Calculated properties

gas-phase dissociation SiH2(OMe)⁺ → SiH2 + OCH3⁺ (rearranged) by ωB97M-V//ωB97X-D3(BJ) (remark: not checked against measurements) => dissociation energy at 0 K 3.84 eV
gas-phase dissociation InMe2(StBu)⁺ → InMe2 + StBu⁺ (rearranged) by ωB97M-V//ωB97X-D3(BJ) (remark: not checked against measurements) => dissociation energy at 0 K 1.68 eV
gas-phase dissociation Bi(OMe)2⁻ → Bi(OMe) + OCH3⁻ by ωB97M-V//ωB97X-D3(BJ) (remark: not checked against measurements) => dissociation energy at 0 K 2.27 eV
gas-phase dissociation NbO(OMe)⁺ → Nb(OMe)⁺ + O by ωB97M-V//ωB97X-D3(BJ) (remark: not checked against measurements) => dissociation energy at 0 K 6.51 eV
gas-phase fragmentation of the FeI3⁻ anion to I⁻ and neutral FeI2 by ωB97M-V//ωB97X-D3(BJ) (remark: not checked against measurements; unsure, as CCSD(T) disagrees) => dissociation energy at 0 K 2.47 eV
the gas-phase dissociation Sn(acac)2⁺ → Sn(acac) + acac⁺ (rearranged), acac: acetylacetonato by ωB97M-V//ωB97X-D3(BJ) (remark: not checked against measurements) => dissociation energy at 0 K 4.38 eV
gas-phase dissociation AlMe2(CF3)⁺ → AlMe(CF3) + CH3⁺ by ωB97M-V//ωB97X-D3(BJ) (remark: not checked against measurements) => dissociation energy at 0 K 4.00 eV
gas-phase dissociation Sb(vinyl)⁺ → Sb⁺ + C2H3 by ωB97M-V//ωB97X-D3(BJ) (remark: not checked against measurements; an atom's spin-orbit lowering may be too small) => dissociation energy at 0 K 3.30 eV
the gas-phase dissociation RuCp(CO)⁻ → Ru(CO)⁻ + Cp by ωB97M-V//ωB97X-D3(BJ) (remark: not checked against measurements) => dissociation energy at 0 K 3.74 eV
gas-phase reaction WF2(NH2)⁻ → WF2 + NH2⁻ by ωB97M-V//ωB97X-D3(BJ) (remark: not checked against measurements; a ground state's spin is unsure) => dissociation energy at 0 K 3.76 eV
gas-phase dissociation InF3(SMe2)⁺ (in loosely held pieces) → InF3⁺ + Me2S by ωB97M-V//ωB97X-D3(BJ) (remark: not checked against measurements) => dissociation energy at 0 K 4.85 eV
gas-phase dissociation GeF4(NMe3)⁺ (in loosely held pieces) → GeF4 + NMe3⁺ by ωB97M-V//ωB97X-D3(BJ) (remark: not checked against measurements) => dissociation energy at 0 K 0.18 eV